Calculated properties

Formula	Symmetry	System	Method	Remark	Result
gas-phase ion-pair formation e⁻ + LaCl2(OSiMe3) → LaCl2⁺ + OSiMe3⁻ + e⁻	-	-	B2GP-PLYP-D3(BJ)//ωB97X-D3(BJ)	not checked against measurements	thermodynamic threshold energy at 0 K 8.78 eV
an extra H atom in amorphous Ru72B28	-	mean over cells	r2SCAN on a learned potential's geometries	a learned potential made the glass; too high, as those sites weren't relaxed in DFT	median relative energy of the remaining sites above the ground-state site 0.66 eV
rhodium silicide (RhSi)	Pnma	Sn impurity, Δμi ≤ 0 and vacancy E_f ≥ 0 as the only bounds on the rich limits, no limits from other compounds	RPBE on r2SCAN geometries	the same calculation in r2SCAN missed its lab check	activation energy for Si-vacancy-mediated diffusion at equilibrium under Rh-rich conditions, referenced to the most stable site 2.20 eV; equilibrium activation energy for diffusion by the Si vacancy mechanism, relative to its most stable site (Si-rich limit) 3.78 eV
single Sb_ad on bare, dimerized Si(100) (buckled, p(2×2))	-	-	HSE06//r2SCAN+rVV10	the same calculation in r2SCAN+rVV10 missed its lab check on barriers; the adatom is metastable, as it's lower once it enters or rearranges the surface; probably depends on the cell's size	Ed (hopping, second easiest direction) 1.311 eV
m-hafnium oxide	-	defect pair of substitutional Sn on the Hf site and an O self-interstitial (Sn_Hf–O_i), charge +1, spin 1/2, about C1 symmetry, nucleus: Sn with 7 O at 2.03 to 2.40 Å, part of the defect, 2.84 Å from the atom with the most spin	PBEsol on HSE06 geometries	-	Voronoi spin population of the atom 0.005 electrons
β-Si3N4 (0001) facet functionalized with NH2 at 6.0/nm² and NH at 6.0/nm²	-	intact adsorbed (3-aminopropyl)triethoxysilane, areal coverage of 0.67 per square nanometer	r2SCAN on r2SCAN+rVV10 geometries	-	adsorbate-induced vacuum level shift relative to the adsorbate-free surface -0.11 eV
C vacancy near the nitrided SiO2/4H-SiC interfaces on both polar faces	-	0.8 Å into the 4H-SiC from interface 2, the C face, (000-1), of 4H-SiC against nitrided SiO2, at a site bonded to 1 O + 3 Si, Fermi level at the VBM of 4H-SiC, against graphite	HISS	one site in one model; not checked against measurements	formation energy, charge state +1 -0.28 eV; formation energy, charge state 0 0.74 eV; formation energy, charge state -1 4.49 eV; formation energy, charge state -2 8.39 eV
HfSSe (S-Hf-Se from the bottom) on ZrS2 at an upper-layer sliding of 7/12 of the long cell diagonal from AbC CaB stacking	-	sites lettered from the bottom, anions upper-case, strained to a shared lattice, AbC AbC at 1/3	r2SCAN+rVV10	not checked against measurements	stacking energy relative to AbC AbC 24.27 meV per unit cell; interlayer spacing d (between the facing atomic planes) 3.171 Å; potential step ΔV (upper minus lower vacuum) -34.0 mV
reaction SiHCl3* → SiHCl2* + Cl* on Si-terminated PtSi(011) (axes b < a < c) precovered with 3.8 CH3 per nm²	-	slab cell with a surface area of 1.58 nm²	rev-vdW-DF2	the saddle is mainly another motion than the bond's breaking	transition-state Cl–Si bond length for the bond being broken 2.20 Å; imaginary frequency of the transition state (magnitude, rigid slab) 48 1/cm; net charge on the adsorbate at the saddle point (Bader partitioning) -0.42 e; zero-point vibrational energy correction to the forward reaction barrier -0.02 eV
amorphous InGaZnO4 slab bearing 6.9 OH per square nanometer of surface	-	band of the Ga-O stretch of O bonded to Ga and Si (mixed with the Si-O stretch of O bonded to Ga and Si; 2 modes per cell) at the reacting site after the step O-H* + O-SiH2(NHtBu)* → (O)2SiH2* + tBuNH2 (earlier: SiH2(NHtBu)2 binds at O-H and loses NHtBu as tBuNH2), 1.2 nm² per periodic cell	rev-vdW-DF2	one small patch, and a learned potential made the glass; the product may have lower forms	average bond length for the stretching mode 1.811 Å
a-GaZnO (Ga:Zn = 2:1)	-	Ga atom (bonded to 4 O; 3.50 Å from the defect) at interstitial H (charge -1; as H on metal; nearest metals Ga at 1.6 Å, Zn at 1.8 Å, Zn at 3.0 Å, Ga at 3.4 Å and Ga at 3.4 Å)	LAK on r2SCAN geometries	such values missed their lab check; a learned potential made the glass; usually not the lowest form at this charge	C_Q(⁷¹Ga) 18.2 MHz
a-InZnO (In:Zn = 2:1)	-	O atom (bonded to 3 In and 1 Zn; 3.33 Å from the defect) at an O vacancy holding one H (charge -1; as H on metal; the missing O was bonded to 4 In; nearest metals In at 2.0 Å, In at 2.2 Å, In at 2.3 Å, In at 2.6 Å and Zn at 3.5 Å)	HSE06 on r2SCAN geometries	such values missed their lab check; a learned potential made the glass; it may ionize in a larger cell; metals trap two of the electrons, and in HSE06 such forms are almost never as stable as charge +1	NQCC C_Q for ¹⁷O 1.14 MHz